First-principles data

We ran PET-OMAD-S (machine-learned potential) on rhombohedral Zn₂STe (R3m) and found that its minimum optical phonon frequency ω_min at the Γ point (imaginary modes negative) is 37.40 1/cm.
We ran HSE06 on Sr2CoCu (R3m) and found that its average DOS within approximately ±0.2 eV of the Fermi level is 0.584 states/eV per atom, its spin polarization ratio near the Fermi energy is -38.90 % and its largest on-site spin moment is 2.214 μB.
We ran HSE06 on monoclinic VZrC (P2₁/m) and found that its calculated Eg is 0.0 eV.
When orthorhombic InNaS (Cmcm) is calculated with r²SCAN, the average volume per atom is 25 A^3/atom.